DFT results

CaPtAl, thin film exposing the (100) face, about 7 Å thick, with silicon in place of the outermost aluminum
functional: SOGGA
average DOS within approximately ±0.2 eV of the Fermi level: 0.387 states/eV per atom

(110) TiRuCoAl surface (#216), film thickness 8.3 Å
functional: r2SCAN+rVV10
average DOS within approximately ±0.2 eV of the Fermi level: 0.496 states/eV per atom

BaPtZn (#194)
functional: optB88-vdW
average DOS within approximately ±0.2 eV of the Fermi level: 0.444 states/eV per atom

(10-10) Hf6PdGa2 surface (#189), film thickness 13.5 Å
functional: DFT-PBEsol
average DOS within approximately ±0.2 eV of the Fermi level: 1.074 states/eV per atom

Ba2Sr7 (#164)
functional: WC
average DOS within approximately ±0.2 eV of the Fermi level: 1.015 states/eV per atom

(100) Ca2Cu3O5 surface (#65), film thickness 3.8 Å
functional: DFT-PBEsol
average DOS within approximately ±0.2 eV of the Fermi level: 0.564 states/eV per atom

Co2Hf3Ge4 (#12)
functional: DFT-HSE06
average DOS within approximately ±0.2 eV of the Fermi level: 0.350 states/eV per atom

(0001) CoPt2Al4 surface (#166), film thickness 6.8 Å
functional: DFT-r2SCAN
remark: doubtful: the average over energy may be far from the value at the Fermi level itself, and can even change the other way
average DOS within approximately ±0.2 eV of the Fermi level: 0.211 states/eV per atom